First-principles data

PET-MAD-S 1.6 (machine-learned potential) predicts that CdBe4SSe4 (space group I-4m2) (remark: without LO-TO splitting) has a highest zone-center phonon frequency of 589 cm⁻¹.
rVV10 gives CN6O (space group Pnma) (external pressure of 8 GPa) a lowest optical phonon at the zone centre (negative if imaginary) of 51.23 cm⁻¹.
PBE0 predicts that Pb2AlNbO6 (space group P4/mmm) has a calculated smallest direct gap of 2.486 eV.
mBEEF gives BiCuSe2 (space group R3m) a volume of 29.3 Å³ per atom.
r2SCAN+rVV10 gives ZnSnS2 (space group R3m) (external pressure of 1 GPa) a calculated band gap of 0.97 eV.
TASK gives CSi9 (space group R3m) a density of states within about 0.2 eV of the Fermi level of 0.020 states/eV per atom.
r2SCAN predicts that AgRbCsSb (space group P21/m) has a calculated band gap of 1.41 eV.
r2SCAN predicts that Hg2Mg2SeS3 (space group Pm) (remark: doubtful) has a hole mass (harmonic mean over directions) of 0.677 m_e.
DSH predicts that Ruddlesden-Popper strontium orthotitanate has a calculated smallest direct gap of 4.939 eV.
PET-OMAD-S (machine-learned potential) predicts that niobium digermanide (space group I4/mmm) has a bulk modulus of 138 GPa.
PBEsol gives yttrium nitride (space group P63/mmc) (shear strain of +3% between the [1-100] and [11-20] directions) a lowest optical phonon at the zone centre (negative if imaginary) of 123.1 cm⁻¹.
PET-MAD-S 1.6 (machine-learned potential) predicts that GaIn4N5 (space group R3m) has a shear modulus (Hill average) of 58.11 GPa, a Young's modulus (Hill average) of 153.8 GPa, an elastic constant C11 of 239.7 GPa, an elastic constant C12 of 103.2 GPa, an elastic constant C13 of 85.38 GPa and an elastic constant C33 of 281.4 GPa.